the reaction TiBr4* + H* → TiBr3* + HBr* on Al-terminated Al3Ti(110) precovered with 17.1 H per nm², 1.4 nm² cell by harmonic transition-state theory on rev-vdW-DF2 (remark: this method missed its lab check on clean surfaces' barriers; the barrier may be too high, as the path starts above the reactants' lowest state; the layer rearranges into a higher form than its reference, and a lower one may exist; the search may have missed a lower arrangement of the layer; may be too fast, as any rise to the separated fragments isn't counted) → log10 k$_{fwd}$ (s⁻¹ per site, unit coverages) at 200 °C -11.8, log10 k$_{fwd}$ (s⁻¹ per site, unit coverages) at 300 °C -7.3, log10 k$_{fwd}$ (s⁻¹ per site, unit coverages) at 400 °C -4.1
the aqueous cleavage of the Si-N bond of SiF3-N(CH3)SiH3 (a cluster model of SiCN) by water (helped by H3PO4), 3 further explicit waters, etchant at 1 mol/L, associative path by ωB97M-V/C-PCM//B3LYP-D4 (remark: this method missed its lab check) → free energy of the pre-reaction complex with respect to the isolated reactants at 25 °C 26.8 kJ mol⁻¹, ΔG of TS1 for Si-O bond formation at 25 °C with respect to the separate reactants 36.8 kJ mol⁻¹, ΔG of the first intermediate (adduct) vs. separated reactants at 25 °C 22.5 kJ mol⁻¹, ΔG(separated reactants → TS2) at 25 °C with 2 H transfers in TS2 46.2 kJ mol⁻¹, Gibbs free energy of the second intermediate (adduct) relative to the separated reactants at 25 °C -14.8 kJ mol⁻¹, free-energy change at 25 °C on going from the isolated reactants to the third transition state (formation of the Si-O bond) 1.8 kJ mol⁻¹
Al$_2$O$_3$ on arsenic-terminated (001) In$_{0.5}$Ga$_{0.5}$As, As dangling bond (backed by one As, one Ga and one In) with added F (charge -2; at the interface; nearest its centre are As at 1.4 Å, F at 1.4 Å and O at 2.7 Å) in a stack by PBEsol on HSE06 geometries (remark: atoms' shifts narrowly missed their lab check; one small model of the interface; the alloy is an ordered stand-in; the passivant doesn't stay bonded at the defect; the defect has rebonded away from its first site) → O 1s ΔBE due to the defect (initial state, single atom, r = 3.2 Å from the defect centre) -0.54 eV, Al 2p ΔBE due to the defect (initial state, single atom, r = 3.3 Å from the defect centre) -0.36 eV, As 3d ΔBE due to the defect (initial state, single atom, r = 3.4 Å from the defect centre) -0.52 eV, Ga 2p ΔBE due to the defect (initial state, single atom, r = 3.5 Å from the defect centre) -0.56 eV, As 3d ΔBE due to the defect (initial state, single atom, r = 3.6 Å from the defect centre) -0.31 eV, O 1s ΔBE due to the defect (initial state, single atom, r = 3.7 Å from the defect centre) -0.82 eV
exchange reaction MoCl$_4$(g) + GeH$_4$(g) → MoHCl$_3$(g) + GeH$_3$Cl(g) by PBE0-D3(BJ)//ωB97X-D3(BJ) (remark: not checked against measurements) → heat of reaction ΔH at 298 K 41.3 kJ mol⁻¹